Simulation summary

Compound & Symmetry & Case & Method & Remark & Result \\
\hline
Zr$_6$BiSb & Pm$\bar{3}$, cubic & Cd replacing Bi, 1 in every 4 substituted & r2SCAN-L & - & density of states within about 0.4 eV of the Fermi level 1.295 states/eV per atom \\
Ba2LiOsO6 & Fm-3m & - & DFT-PBEsol & - & density of states within about 0.4 eV of the Fermi level 0.529 states/eV per atom \\
Ti2AlN & P63/mmc & - & DFT-HSE06 & - & density of states within about 0.4 eV of the Fermi level 0.329 states/eV per atom \\
La$_4$AgZn$_3$ & P4/mmm, tetragonal & Y replacing La (next to 4 Ag, 6 La and 4 Zn), 1 in every 16 substituted & HSE03 & - & density of states within about 0.4 eV of the Fermi level 0.841 states/eV per atom \\
Mo2Ru3Si3Ge2 & P2/m & neutral Ru vacancy (next to 2 Ge, 2 Mo, 4 Ru and 6 Si), 30-atom cell & DFT-r2SCAN & - & density of states within about 0.4 eV of the Fermi level 0.546 states/eV per atom \\
Y$_3$PdZn$_2$ & P4/mmm, tetragonal & - & DFT-PBEsol & - & density of states within about 0.4 eV of the Fermi level 0.700 states/eV per atom \\
Zr$_2$AgZn$_6$ & P6/mmm, hexagonal & neutral Zr vacancy defect, 27-site supercell & optB88-vdW & - & density of states within about 0.4 eV of the Fermi level 0.542 states/eV per atom \\
Ti3Zn3N & Fd-3m & Zr substituting for Ti, 1 in 12 & optPBE-vdW & - & density of states within about 0.4 eV of the Fermi level 0.749 states/eV per atom \\
YPt$_2$Cu & P4/mmm, tetragonal & neutral Cu-on-Y antisite, 32-site supercell & DFT-PBEsol & - & density of states within about 0.4 eV of the Fermi level 0.218 states/eV per atom \\
PdAl & P213 & V substituting for Pd, 3.12% V & DFT-HSE06 & doubtful & density of states within about 0.4 eV of the Fermi level 0.192 states/eV per atom \\
B27 titanium monosilicide & - & - & DFT-PBEsol & - & density of states within about 0.4 eV of the Fermi level 0.399 states/eV per atom \\
HfTa3C4 & Cmmm & - & LAK & - & density of states within about 0.4 eV of the Fermi level 0.266 states/eV per atom \\
infinite-layer CaCuO$_2$ & - & Ir replacing Cu, 1 in every 8 substituted & OFR2 & - & density of states within about 0.4 eV of the Fermi level 0.252 states/eV per atom; spin polarisation near the Fermi level -22.05 %; net spin moment of the cell 1.876 μB; largest spin moment on one atom 0.986 μB \\
Zr$_2$PdAu$_3$ & P4mm, tetragonal & Li replacing Pd, 1 in every 4 substituted & DFT-PBEsol & - & density of states within about 0.4 eV of the Fermi level 0.453 states/eV per atom \\
Ti$_3$MoCo$_2$Si$_2$Ge & Pm, monoclinic & - & DFT (LDA) & - & density of states within about 0.4 eV of the Fermi level 0.595 states/eV per atom \\
SnGe5 & P-4m2 & - & SG4 & - & density of states within about 0.4 eV of the Fermi level 0.072 states/eV per atom \\
HfCrAlC & P-6m2 & - & r2SCAN+rVV10 & - & density of states within about 0.4 eV of the Fermi level 0.357 states/eV per atom; spin polarisation near the Fermi level 12.74 %; largest spin moment on one atom 2.188 μB \\
Ta$_2$NiAl$_3$ & R$\bar{3}$m, rhombohedral & Cu replacing Ni, 1 in every 4 substituted & WC & - & density of states within about 0.4 eV of the Fermi level 0.501 states/eV per atom \\
La$_2$Cu$_4$Zn$_3$Ga & P$\bar{4}$m2, tetragonal & neutral Zn vacancy defect (4-fold site), 30-site supercell & DFT-PBEsol & - & density of states within about 0.4 eV of the Fermi level 0.660 states/eV per atom \\
Ru$_2$Al$_3$ & I4/mmm, tetragonal & Pt replacing Ru, 1 in every 10 substituted & DFT (LDA) & - & density of states within about 0.4 eV of the Fermi level 0.249 states/eV per atom \\
Pd$_6$Te$_5$S & R32, rhombohedral & - & DFT-HSE06 & - & density of states within about 0.4 eV of the Fermi level 0.420 states/eV per atom; energy of mixing from PdTe and PdS in the P63/mmc structure 23.60 meV/atom \\
Pd12Au3Sb & P4/mmm & Pt substituting for Au (site 1 of 2), 1 in 6 & r2SCAN+SOC & - & density of states within about 0.4 eV of the Fermi level 1.069 states/eV per atom \\
Mo$_3$Al$_8$ & C2/m, monoclinic & W replacing Mo (11-fold site), 1 in every 9 substituted & DFT-PBEsol & doubtful: the average over energy may be far from the value at the Fermi level itself, and can even change the other way & density of states within about 0.4 eV of the Fermi level 0.204 states/eV per atom \\
TaW3S3Se5 & Pm & neutral S vacancy (site 1 of 3), 24-atom cell & HSE06+D3(BJ) & - & density of states within about 0.4 eV of the Fermi level 0.127 states/eV per atom \\